| compound | system | theory | remark | molecular adsorption energy (negative if bound) [eV] |
|---|---|---|---|---|
| a-SiO2 with an OH site density of 4.1 sites/nm² | RuO4 adsorbed on a full inhibitor layer of butanoic acid (bound by nPrCOOH + OH* → C4H7O2* + H2O; 3.4 per nm²), less one molecule per cell,, supercell area of 1.45 nm² | HSE06-D3(BJ)//r2SCAN+rVV10 | not checked against measurements; one patch of a glass that a learned potential made; the slab has a lower form | -0.51 |